DFT results

## orthorhombic AlCu3Nb (Cmcm, No. 63), +1.5% uniaxial strain parallel to [001]
hybrid DFT (HSE06) results
D(E) averaged from about 0.2 eV below to about 0.2 eV above EF: 0.325 states/eV per atom

## monoclinic MoTi3Si4 (Pm, No. 6)
DFT (LDA) results
D(E) averaged from about 0.2 eV below to about 0.2 eV above EF: 0.605 states/eV per atom

## monoclinic NiCo2TiSi4 (Pm, No. 6)
DFT (r2SCAN) results
D(E) averaged from about 0.2 eV below to about 0.2 eV above EF: 0.492 states/eV per atom

## NaCl-type ytterbium monoarsenide
PBEsol+SOC results
D(E) averaged from about 0.2 eV below to about 0.2 eV above EF: 0.115 states/eV per atom

## In (Pm-3n)
rMS-RPBEl results
D(E) averaged from about 0.2 eV below to about 0.2 eV above EF: 0.512 states/eV per atom

## Nb5MnAu4 (P4/mmm)
DFT (r2SCAN) results
D(E) averaged from about 0.2 eV below to about 0.2 eV above EF: 0.827 states/eV per atom

## orthorhombic Ni2Pd6Fe (Fmmm, No. 69), under biaxial strain of -1.2% in the (001) plane
BEEF-vdW results
D(E) averaged from about 0.2 eV below to about 0.2 eV above EF: 0.840 states/eV per atom
spin polarisation in the vicinity of the Fermi level: -61.06 %
largest local spin magnetic moment μ_spin: 3.157 μB

## tetragonal Zn5Au2Pd (I4/mmm, No. 139)
LAK results
D(E) averaged from about 0.2 eV below to about 0.2 eV above EF: 0.205 states/eV per atom